Calculations on Si-site Ta (Ta_Si) in Ti5Si3 (space group #193) with PBEsol on r2SCAN geometries (remark: not checked against measurements) yield a solution energy (against bulk Ta and bulk Si) of 3.69 eV. With PBE0-D3(BJ) on r2SCAN+rVV10 geometries, we obtain for one H2 molecule in OSG (SiCOH) with a Si-CH2-Si to Si-O-Si ratio of 1:3 (Si32C16O48H32 cell) (at one cell's lowest site, centred 2.91 Å from the nearest atom of the undisturbed glass, closest contact H to H 2.79 Å) (remark: not checked against measurements; the glass is a bond-switching model) a solution energy (from the free gas, negative if bound) of -0.16 eV. Calculations on one Cl2 molecule in densified form of amorphous SiO2 (at one cell's lowest site, centred 2.48 Å from the nearest atom of the undisturbed glass, closest contact Cl to O 2.78 Å) with PBE0-D3(BJ) on r2SCAN+rVV10 geometries (remark: not checked against measurements; the glass is a bond-switching model; for the intact gas, which may also react with the glass) yield a solution energy (from the free gas, negative if bound) of 0.31 eV. With RPBE on r2SCAN geometries, we obtain for an extra Si atom in amorphous WN (relaxed from the largest voids, mean over sites) (remark: not checked against measurements; a learned potential made the glass) a solution energy (against bulk Si) of 0.16 eV.